AgHgAlGaO₄ [P3m1], 1/1 superlattice
functional: rSCAN
D(E) averaged from about 0.4 eV below to about 0.4 eV above EF: 0.282 states/eV per atom

ordered Al₀.₅Ga₀.₅ [C2/m], 4/4 superlattice
functional: SOGGA
D(E) averaged from about 0.4 eV below to about 0.4 eV above EF: 0.372 states/eV per atom

TiGaRuIr [R3̄m], 4/4 superlattice
functional: DFT (PBEsol)
D(E) averaged from about 0.4 eV below to about 0.4 eV above EF: 0.351 states/eV per atom

Nb₂MoCu [P4/mmm]
functional: WC
D(E) averaged from about 0.4 eV below to about 0.4 eV above EF: 0.781 states/eV per atom

ordered Cs₀.₅K₀.₅GaPb [P4mm]
functional: DFT-LDA
D(E) averaged from about 0.4 eV below to about 0.4 eV above EF: 0.343 states/eV per atom

ScTiAu₂ [Pmm2], 1/1 superlattice
functional: PBEsol+SOC
D(E) averaged from about 0.4 eV below to about 0.4 eV above EF: 1.039 states/eV per atom
maximum spin magnetic moment on a single atom: 0.414 μB
max. abs. orbital moment on a single atom: 0.003 μB

La₂Ir₂Zn [Immm]
functional: DFT (PBEsol)
D(E) averaged from about 0.4 eV below to about 0.4 eV above EF: 0.650 states/eV per atom

Hf₂Ni₈AgHg [P4̄m2], 1/1 superlattice
functional: DFT (PBEsol)
D(E) averaged from about 0.4 eV below to about 0.4 eV above EF: 0.717 states/eV per atom

Mo₂IrCo [P4/mmm]
functional: TASK
D(E) averaged from about 0.4 eV below to about 0.4 eV above EF: 0.609 states/eV per atom

SrZn₂Bi₂ [I4/mmm]
functional: hybrid DFT (HSE06)
D(E) averaged from about 0.4 eV below to about 0.4 eV above EF: 0.253 states/eV per atom

MoNi₃Cu₄ [P4̄m2]
functional: DFT (r2SCAN)
D(E) averaged from about 0.4 eV below to about 0.4 eV above EF: 0.804 states/eV per atom
spin polarization near EF: 15.10 %
maximum spin magnetic moment on a single atom: 0.746 μB

3R-niobium(IV) selenide
functional: HSE06+D3(BJ)
D(E) averaged from about 0.4 eV below to about 0.4 eV above EF: 0.593 states/eV per atom